Simulation summary

NH2NH adsorbed on Mo/N-terminated β-Mo2N(001) | optB88-vdW//rev-vdW-DF2 (remark: the same calculation in rev-vdW-DF2 missed its lab check) | energy of formation from NH3(g) and H2(g): -0.13 eV
the reaction CH2C(C)OH* → CHC(C)OH* + H* on Ir(211) | rev-vdW-DF2 | stretched C-H bond length in the TS geometry (bond breaking): 1.41 Å | abs(ν_imag) at the TS, rigid slab: 649 cm-1 | net Bader charge of the adsorbate at the transition state: -0.37 e | zero-point energy correction to the forward activation energy: -0.08 eV
amorphous In-Ga oxide (In:Ga = 1:1), O atom (bonded to 1 In and 2 Ga at 1.86 to 2.23 Å), defect-free, quenched sample 4 | LAK on r2SCAN geometries (remark: such values missed their lab check; a learned potential made the glass) | nuclear quadrupole coupling constant C_Q of ¹⁷O: 5.29 MHz
Si(100)-(2×1), with one H on each dimer atom, after replacing 3.4 H per nm² by Cl, 1.18 nm² cell | r2SCAN+rVV10 (remark: from a provisional projection) | average Cl–Si ICOHP of added Cl bonded to 1 Si: -7.07 eV | ICOBI_avg (Cl–Si) for added Cl with 1 Cl–Si bonds: 0.89
c-boron nitride, P incorporated on the B sublattice, neutral, defect concentration 1 × 10²⁰ cm⁻³ | PBEsol (partly with r2SCAN force constants) + T-matrix and Boltzmann transport (remark: the same calculation in r2SCAN missed its lab check; from a small supercell, whose images affect the defect strongly) | average phonon-defect relaxation rate 1/τ at 3 THz, force-constant change only: 0.32 ns⁻¹ | average phonon-defect relaxation rate 1/τ at 4 THz, force-constant change only: 1.1 ns⁻¹ | average phonon-defect relaxation rate 1/τ at 6 THz, force-constant change only: 9.6 ns⁻¹ | average phonon-defect relaxation rate 1/τ at 8 THz, force-constant change only: 97 ns⁻¹ | average phonon-defect relaxation rate 1/τ at 12 THz, force-constant change only: 75 ns⁻¹ | average phonon-defect relaxation rate 1/τ at 16 THz, force-constant change only: 110 ns⁻¹
a-Si3N4 with 4.3 NH2/nm² and 4.3 NH/nm², reaction Ru(tmm)(CO)3 → Ru(tmm)(CO)2* + CO (Ru(tmm)(CO)3 = tricarbonyl(trimethylenemethane)ruthenium) at a full inhibitor layer of HCOOH (bound by HCOOH + NH2* → CHO2* + NH3; 4.3 per nm²), 1.16 nm² supercell, gas pressure 10 Pa | transition-state theory on ωB97M-V//r2SCAN+rVV10 (remark: not checked against measurements; an unconfirmed saddle; its edge-sharing tetrahedra may be unusually reactive; one patch of a glass that a learned potential made; the slab has a lower form; with estimated vibrations) | base-10 logarithm of the per-site net rate in s⁻¹ at 150 °C, assuming no competing reactions: -12.5 | base-10 logarithm of the per-site net rate in s⁻¹ at 250 °C, assuming no competing reactions: -10.2 | base-10 logarithm of the per-site net rate in s⁻¹ at 350 °C, assuming no competing reactions: -8.6
Mo(110) + 1.2 Br/nm² (adsorbed on the bare surface), reaction 1/2 Br2(g) → Br(surface), 0.84 nm² supercell | RPBE//r2SCAN+rVV10 (remark: r2SCAN+rVV10 missed its lab check) | average reaction energy from zero to this coverage: -2.33 eV
a shorted capacitor of polar (Pca21) Hf0.5Zr0.5O2 (001) between W(110) electrodes, 8 cation planes thick, ordered alloy, bcc W strained to fit the film, abrupt single-domain model, polarization counted from cubic fluorite, with Y in place of all the outermost cations and 1/2 O removed for each outermost cation at its top interface | RPBE on r2SCAN+rVV10 geometries (remark: not checked against measurements) | difference in electron barrier height averaged over both contacts (upward minus downward polarisation): -0.97 eV | Eup − E_down per unit area: -0.12 J m⁻²
InGaZnO4 in a low-density amorphous state at 4.75 g/cm³, 96 O atoms, pristine structure from quench run 1 | r2SCAN meta-GGA (remark: such values missed their lab check; a learned potential made the glass) | ¹⁷O C_Q magnitude averaged over all sites: 4.27 MHz | mean oxygen-17 quadrupolar coupling magnitude C_Q for the 71 atoms with 3 metal nearest neighbours: 4.77 MHz | mean oxygen-17 quadrupolar coupling magnitude C_Q for the 25 atoms with 4 metal nearest neighbours: 2.85 MHz
RuCl(CO) adsorbate on Ru(0001) | rev-vdW-DF2 | net Bader charge of the adsorbate: -0.54 e | change in work function due to adsorption of one adsorbate per 1.02 nm²: 0.16 eV | wavenumber of the stiffest harmonic adsorbate mode: 1769 cm-1
elementary step CH3CHC* + * → CH2CHC* + H* on Al3Ta(110) with Al termination | optB88-vdW//rev-vdW-DF2 (remark: not checked against measurements) | reaction energy at infinite separation of the adsorbed species: 0.60 eV
MoSi2(10-11) surface reaction SiI2N(CH3)2* → SiIN(CH3)2* + I* (hexagonal crystal structure, Si-terminated slab) | RPBE//rev-vdW-DF2 (remark: not checked against measurements; the surface itself rearranges) | reaction energy at infinite separation of the adsorbed species: -0.82 eV
EtI adsorbed on bare RuO2(110), associative (non-dissociative) adsorption at 0.85 nm⁻² | r2SCAN+rVV10 (remark: the slab's magnetism is unchecked; the slab's magnetism is probably much exaggerated) | minimum I-Ru distance between adsorbate I and surface Ru: 2.81 Å | largest change in C-H bond length on adsorption: 0.017 Å | largest change in I-C bond length on adsorption: 0.004 Å | largest change in C-C bond length on adsorption: 0.001 Å
amorphous In-Ga-O with In:Ga = 2:1, In atom (bonded to 7 O at 2.17 to 2.42 Å), pristine structure from quench run 2 | LAK on r2SCAN geometries (remark: such values missed their lab check, which had only other elements; a learned potential made the glass) | quadrupole coupling constant C_Q of ¹¹⁵In: -182 MHz
the aqueous cleavage of the Ge-O bond of GeH2(SiH3)-OH (a cluster model of SiGe) by OH⁻, 3 further explicit waters, etchant at 1 mol/L, associative path | ωB97M-V/SMD//B3LYP-D4 (remark: this method missed its lab check) | Gibbs free energy barrier at 25 °C (largest rise from the reactants or any preceding minimum): 39.2 kJ mol⁻¹ | log10 of the Eyring rate constant per bond (s⁻¹) at 25 °C and 1 M etchant: 5.9 | log_10 of the per-bond second-order Eyring rate constant (M⁻¹ s⁻¹) at 25 °C in the dilute limit: 5.9
amorphous Al2O3 with 7.2 OH/nm², WCl5 adsorbed on a full inhibitor layer of bis(dimethylamino)dimethylsilane (bound by SiMe2(NMe2)2 + H* → SiC4H12N* + C2H7N; 1.8 per nm²), surface cell area 1.11 nm² | transition-state theory on HSE06-D3(BJ)//r2SCAN+rVV10 (remark: not checked against measurements; it binds more strongly between the inhibitors; one patch of a glass that a learned potential made; rates may be too high at low temperature; the slab has a lower form; with estimated vibrations) | Arrhenius activation energy for molecular desorption (400 °C): 0.91 eV | 250 °C rate constant for desorption as the intact molecule, as log10(k/s⁻¹): 9.3 | 400 °C rate constant for desorption as the intact molecule, as log10(k/s⁻¹): 11.3 | 550 °C rate constant for desorption as the intact molecule, as log10(k/s⁻¹): 12.5
zinc-blende indium phosphide (space group F-43m, No. 216), Ga incorporated on the In sublattice, neutral, defect concentration 1 × 10²⁰ cm⁻³ | PBEsol (partly with r2SCAN force constants) + T-matrix and Boltzmann transport (remark: the same calculation in r2SCAN missed its lab check) | LTC at 300 K with the defect modelled solely by its mass difference ΔM: 37.9 W m⁻¹ K⁻¹ | phonon thermal conductivity at 300 K with defect-induced force-constant changes but no mass difference: 40.3 W m⁻¹ K⁻¹
baddeleyite (zirconia), Si incorporated on the Zr sublattice adjacent to C incorporated on the O sublattice, charge +4, at a 3-fold site of O, C1 symmetry, local vibrational mode: the highest of 3, mainly a stretch of O-C | PBEsol at r2SCAN's lattice (remark: its lab check passed, but had no case like this) | harmonic vibrational frequency: 1498 cm-1
oxygen vacancy near the a-Al2O3/a-InGaZnO4 interface, 0.2 Å into the amorphous InGaZnO4 from interface 1, total charge +2, reaction: H in the O vacancy + H on a nearby anion → the vacancy + H2 | r2SCAN + harmonic transition-state theory (remark: one path at one site in one model; only H's modes are counted; no tunnelling; not checked against measurements) | hydrogen/deuterium rate ratio of the forward reaction at 125 °C: 3.5 | hydrogen/deuterium rate ratio of the forward reaction at 400 °C: 2.3 | reverse H/D kinetic isotope effect at 125 °C: 2.1 | reverse H/D kinetic isotope effect at 400 °C: 2.0
Pca2₁ HfO2 with 3.12% Ca on cation sites, compensated by vacancies on 1.56% of O sites, (111) layer under equibiaxial strain of +3%, one Hf31CaO63 special quasi-random cell, domain-wall-free switching through Pbcm with oxygen displaced across the cation layers | HSE06 on r2SCAN+rVV10 geometries | calculated band gap (at the transition state): 5.11 eV
the aqueous cleavage of the Ga-O bond of Ga(OH)2(H2O)-OZn(OH)(H2O)2 (a cluster model of an oxide of In, Ga, Zn or Sn, such as IGZO or ITO) by HCl, 3 further explicit waters, etchant at 1 mol/L, its parts already together, a path on which the metal first binds the new group | ωB97M-V/SMD//B3LYP-D4 (remark: this method missed its lab check; the metal has fewer neighbors than in many solids, so may react far more easily than its film; the metal may hold too few waters; ωB97M-V's barriers on metals are below measured ones; forms with a further bridge, which can be much lower, were left out) | Gibbs free energy barrier at 25 °C (largest rise from the reactants or any preceding minimum): 37.7 kJ mol⁻¹ | log10 of the reaction rate per bond in 1/s from the Eyring equation at 25 °C with the preassociated etchant complex at 1 M: 6.2
non-crystalline In–Ga–Zn oxide with [In]:[Ga]:[Zn] = 4:2:3, O atom (bonded to 1 In and 2 Ga; 2.46 Å from the defect) at an O vacancy (charge +2; the missing O was bonded to 1 Ga and 2 Zn; nearest metals Zn at 2.0 Å, Ga at 2.1 Å, Zn at 2.3 Å, In at 3.5 Å and Ga at 3.6 Å) | r2SCAN meta-GGA (remark: such values missed their lab check; a learned potential made the glass) | nuclear quadrupole coupling constant C_Q of ¹⁷O: 5.58 MHz | EFG asymmetry parameter η: 0.71
Si-terminated NiSi2(111) with an adlayer of PF3, supercell area of 1.15 nm² | harmonic free energies on optB88-vdW//rev-vdW-DF2 (remark: not checked against measurements; rough, and ignores reactions) | equilibrium θ under PF3 (10 Pa, 200 °C): 0.0 per nm² | equilibrium θ under PF3 (10 Pa, 300 °C): 0.0 per nm² | equilibrium θ under PF3 (10 Pa, 400 °C): 0.0 per nm²
F⁻-promoted hydrolytic cleavage of the Si–N bond of Si(OH)3-N(SiH3)2 (a cluster representing silicon nitride) in water, 3 extra explicit H2O, [etchant] = 1 M, direct route, no adduct | PBE0-D3(BJ)/SMD//B3LYP-D4 (remark: this method missed its lab check; the change with temperature is unreliable; ωB97M-V's Si-N barriers are far below those from measured etch rates) | log10 of the Eyring rate constant per bond (s⁻¹) at 80 °C and 1 M etchant: -3.3